{"compound": "interstitial B at the coincidence interface of tetragonal MoSi2(110) with Ru(0001)", "system": "one solute atom per 1.24 nm², matched at 7:19 surface cells, rotated by 4.2°, Ru strained by 1.6% and 1.3%", "method": "DFT-r2SCAN", "remark": "not checked against measurements; an idealized interface, with no sites tried inside the Ru; the conductor would break within itself first", "free-surface segregation energy from an interstitial site in bulk MoSi2 (negative if bound) (solute on the Ru fracture surface) [eV]": -2.32}
{"compound": "interstitial F at the coincidence interface of tetragonal MoSi2(110) with N-terminated WC-type TaN(0001)", "system": "one solute atom per 0.71 nm², matched at 4:9 surface cells, rotated by 0.1°, TaN strained by 2.8% and 2.5%", "method": "DFT-r2SCAN", "remark": "not checked against measurements; an idealized interface, with no sites tried inside the TaN; the fracture surfaces are metastable; the host has moments that may be an artifact", "free-surface segregation energy from an interstitial site in bulk MoSi2 (negative if bound), solute on the TaN fracture surface [eV]": -8.24}